{"compound": "Ni4Sb", "space_group": "I4/m, #87", "method": "DFT (r2SCAN)", "E_f [eV per atom]": -0.05}
{"compound": "Li2BaGeSe4", "space_group": "I-42m", "method": "r²SCAN+rVV10", "E_f [eV per atom]": -1.34}
{"compound": "Rb26Si6O25", "space_group": "P-3, #147", "method": "DFT (r2SCAN)", "E_f [eV per atom]": -2.06}
{"compound": "AlN (aluminium nitride)", "space_group": "R-3, #148", "method": "DFT (r2SCAN)", "E_f [eV per atom]": -1.41, "observed": "AlN (hexagonal, P63mc): formation enthalpy -318 kJ/mol (298 K)"}